Computed values

Si36N22C28H54 model of a-SiCN:H at 39 at% H, reaction Si-C + H2S → Si-SH + H-C of one molecule with one Si-C bond, at one 1.92 Å bond picked for a low transition state, with the attacked Si bonded to 2 N and 2 C, and the leaving C to 1 H and 3 Si at angles of 93°, 102° and 146° to the bond, before the molecule comes
functional: r2SCAN+rVV10
remark: the glass is a bond-switching model
Bader atomic charge Q of the attacked silicon centre: 2.87 e
Bader charge on the leaving C atom: -2.11 e

porous OSG (SiCOH) network of composition Si27C18O45H54 with three Si atoms for every two methyl groups, reaction Si-O + HCl → Si-Cl + H-O of one molecule with one Si-O bond, pre-reaction complex at one representative 1.62 Å Si–O bond, attacked Si coordinated by 3 O and 1 C, leaving O by 2 Si, Si–O–Si angle 150°
functional: r2SCAN+rVV10
remark: the glass is a bond-switching model
Bader atomic charge Q of the attacked silicon centre: 3.16 e
Bader charge on the leaving O atom: -1.64 e
QTAIM charge of the molecule's Cl atom: -0.38 e
atoms-in-molecules (AIM) net charge of the transferred hydrogen: 0.36 e

hydrogenated amorphous silicon carbide (SiC:H) with 42% H (modelled as Si40C44H60), reaction Si-H + NH3 → Si-NH2 + H2 of one molecule with one Si-H bond, at one 1.49 Å bond picked as typical, with the attacked Si bonded to 2 H and 2 C, and the leaving H to 1 Si, with the molecule beside it, before it reacts
functional: r2SCAN+rVV10
remark: the glass is a bond-switching model
Bader atomic charge Q of the attacked silicon centre: 2.69 e
Bader charge on the leaving H atom: -0.68 e
QTAIM charge of the molecule's N atom: -1.17 e
atoms-in-molecules (AIM) net charge of the transferred hydrogen: 0.39 e